DFT results

Compound & Space group & Theory & Result \\
\hline
BaC2 & C2/m & MS2 & average electron effective mass 0.57 m_0 \\
CBrAs & R3m & HSE06+BSE & binding energy of the first direct exciton 2.661 eV; excitation energy of the lowest-lying bright excitonic state 3.306 eV \\